Calculated properties

- GeS2 (I-42d): r2SCAN square root of the per-axis mean-square displacement (MSD) of Ge at 298 K 0.105 Å, square root of the per-axis mean-square displacement (MSD) of S at 298 K 0.123 Å